Computed values

With r2SCAN meta-GGA, we obtain for C1 Cs1 O4 Pb1 in Cm, no. 8 a mass per unit volume of 5.26 g/cm^3, an energy above the lowest-energy combination of other phases of 40 meV atom⁻¹ and a cohesive energy (E$_{coh}$) of 4.73 eV/atom.
With r2SCAN meta-GGA, we obtain for Ca1 H6 N3 Rb1 in C2/c, no. 15 a mass per unit volume of 2.23 g/cm^3, an energy above the lowest-energy combination of other phases of -7 meV atom⁻¹ and a cohesive energy (E$_{coh}$) of 3.42 eV/atom.
Calculations on ferroelectric cesium dihydrogen phosphate with r²SCAN+rVV10 yield a mass per unit volume of 3.39 g/cm^3, an energy above the lowest-energy combination of other phases of -17 meV atom⁻¹ and a cohesive energy (E$_{coh}$) of 4.55 eV/atom. In experiments on CsH2PO4 (P21/m), the density is 3.304 g/cm³ (298 K).
Calculations on cubic Laves phase LuCo2 in Fd-3m with r2SCAN meta-GGA yield a mass per unit volume of 11.09 g/cm^3, an energy above the lowest-energy combination of other phases of -26 meV atom⁻¹, a cohesive energy (E$_{coh}$) of 4.79 eV/atom and a D(E$_{F}$) of 1.10 per eV per atom.